Computed values

## rhombohedral MgGaInO<sub>4</sub> (R3m), -1.6% equibiaxial strain in (0001)
r2SCAN meta-GGA results
remark: doubtful
hole effective mass (harmonic mean over directions): 2.649 m_0

## monoclinic AuSr<sub>2</sub>AsO<sub>6</sub> (C2/m), +1.5% equibiaxial strain in (010)
DFT (PBEsol) results
hole effective mass (harmonic mean over directions): 3.204 m_0
elastic strain energy: 3.515 meV atom⁻¹
average in-plane normal stress (+ tensile, − compressive): 3.044 GPa

## monoclinic Cs<sub>2</sub>SiS<sub>3</sub> (C2/m)
HSE06 hybrid DFT results
remark: doubtful
hole effective mass (harmonic mean over directions): 2.293 m_0

## monoclinic Hg<sub>4</sub>CdMgS<sub>6</sub> (Cm), +1.6% [100] uniaxial strain, lateral dimensions fixed
DFT (PBEsol) results
hole effective mass (harmonic mean over directions): 0.159 m_0
elastic strain energy: 1.481 meV atom⁻¹
uniaxial stress (tension positive): 1.299 GPa

## C7H4Cl2O (P21), +3% biaxial strain in the (001) plane
HISS results
remark: doubtful
hole effective mass (harmonic mean over directions): 3.122 m_0

## trigonal In<sub>2</sub>BN<sub>3</sub> (P3m1)
r2SCAN meta-GGA results
hole effective mass (harmonic mean over directions): 0.263 m_0

## tetragonal WMoPb<sub>2</sub>O<sub>8</sub> (I-4), lattice parameters set to Ba<sub>2</sub>MoWO<sub>8</sub> values
DFT (PBEsol) results
hole effective mass (harmonic mean over directions): 1.747 m_0

## tetragonal perovskite strontium hafnium oxide, +0.75% [110] uniaxial strain
SCAN+rVV10 results
remark: doubtful
hole effective mass (harmonic mean over directions): 2.169 m_0